Simulation summary

crystal  symmetry  case  functional  result
B19 VPt  -  (001) surface, 9.5-Å-thick slab  r²SCAN  work function 5.1 eV
Hf3Sn2Se5Te5  #1  neutral V_Se center (site 5 of 5), supercell size: 30 atoms  rVV10  density of states within about 0.4 eV of the Fermi level 0.306 states/eV per atom
Ti4PdZn  #123  -  optB88-vdW  density of states within about 0.4 eV of the Fermi level 0.797 states/eV per atom
NaGdSe2  #166  (11-20) surface, 8.3-Å-thick slab  r²SCAN  largest spin moment on one atom 7.029 μB